We ran r2SCAN+U on BaCuFeF7 (C2, #5) and found that its elastic constant C46 is 5.2 GPa.